First-principles data

We ran HISS on N on O's site in monoclinic ZrO2 [P21/c] (on the O site with 3 Zr neighbours at a mean 2.09 Å, net spin 0 μB at charge +3 and 1 μB at charge +2, in a metastable form at charge +2) (remark: one charge is never the lowest (negative U); the spin is unsure; a lower electronic state was found; one vibration describes it poorly; from an extrapolated curve; such values missed their lab check) and found that its Huang–Rhys factor on the q = +2 potential energy surface, starting from the q = +3 structure is 130.
When the (C$_{\mathrm{N}}$–Vac$_{\mathrm{N}}$) defect complex in β-Si$_{3}$N$_{4}$ [No. 176] (3-fold Si-coordinated N site (mean distance 1.73 Å) and 3-fold Si-coordinated N site (mean distance 1.74 Å), total magnetic moment 1 μB for q = +1 and 0 μB for q = 0, metastable configuration for q = +1) is calculated with HISS (remark: one charge is never the lowest (negative U); one vibration describes it poorly; such values missed their lab check), the Huang–Rhys factor on the q = +1 potential energy surface, starting from the q = 0 structure is 35, the ħω_eff, charge state q = +1, along the +1/0 configuration coordinate is 27 meV, the Huang–Rhys factor on the q = 0 potential energy surface, starting from the q = +1 structure is 40, the ħω_eff, charge state q = 0, along the +1/0 configuration coordinate is 30 meV and the PL band width W(0 K) for electron capture by the +1 state is 0.44 eV.
When P on O's site in beta-Ga2O3 [C2/m] (on the O site with 3 Ga neighbours at a mean 1.91 Å, net spin 0 μB at charge +3 and 1 μB at charge +2, in a metastable form at charge +3) is calculated with DD-r2SCAN (remark: it has rearranged away from the named sites; a lower electronic state was found; one charge is never the lowest (negative U); one vibration describes it poorly; such values missed their lab check), the Huang–Rhys factor on the q = +3 potential energy surface, starting from the q = +2 structure is 37, the ħω_eff, charge state q = +3, along the +3/+2 configuration coordinate is 68 meV and the ħω_eff, charge state q = +2, along the +3/+2 configuration coordinate is 36 meV.
When a Vac$_{\mathrm{Se}}$ center in sphalerite ZnSe (spin state with total moment 0 μB for defect charge +2 and 1 μB for defect charge +1) is calculated with HSE06 (remark: one charge is never the lowest (negative U); one vibration describes it poorly; such values missed their lab check), the Huang–Rhys factor on the q = +2 potential energy surface, starting from the q = +1 structure is 94, the ħω_eff, charge state q = +2, along the +2/+1 configuration coordinate is 11 meV, the ħω_eff, charge state q = +1, along the +2/+1 configuration coordinate is 11 meV and the emission FWHM at 0 K for hole capture in charge state +1 is 0.28 eV.
When interstitial B in BN [F-43m] (net spin 0 μB at charge +3 and 1 μB at charge +2) is calculated with HSE06 (remark: one charge is never the lowest (negative U); one vibration describes it poorly; from an extrapolated curve; such values missed their lab check), the Huang–Rhys factor on the q = +2 potential energy surface, starting from the q = +3 structure is 32.
When the (Al$_{\mathrm{Ge}}$–S$_{\mathrm{Ge}}$) defect complex in diamond-cubic Ge (spin state with total moment 1 μB for defect charge 0 and 0 μB for defect charge -1) is calculated with HISS (remark: it has rearranged away from the named sites; one vibration describes it poorly; such values missed their lab check), the Huang–Rhys factor on the q = 0 potential energy surface, starting from the q = -1 structure is 46, the ħω_eff, charge state q = 0, along the 0/-1 configuration coordinate is 14 meV, the Huang–Rhys factor on the q = -1 potential energy surface, starting from the q = 0 structure is 24 and the ħω_eff, charge state q = -1, along the 0/-1 configuration coordinate is 13 meV.
When the (Si$_{\mathrm{As}}$–Vac$_{\mathrm{As}}$) defect complex in cubic GaAs (spin state with total moment 1 μB for defect charge +1 and 0 μB for defect charge 0) is calculated with HSE06 (remark: one charge is never the lowest (negative U); one vibration describes it poorly; from an extrapolated curve; such values missed their lab check), the Huang–Rhys factor on the q = +1 potential energy surface, starting from the q = 0 structure is 76.
We ran r2SCAN on a Te$_{\mathrm{O}}$ center in wurtzite ZnO (M$_{tot}$ = 0 μ_B at q = +4, M$_{tot}$ = 1 μ_B at q = +3, metastable state at q = +3) (remark: the same atoms are lower as another defect; one charge is never the lowest (negative U); an unsure charge correction; one vibration describes it poorly; one charge would lose its carrier to a band; from an extrapolated curve; such values missed their lab check) and found that its Huang–Rhys factor on the q = +4 potential energy surface, starting from the q = +3 structure is 36.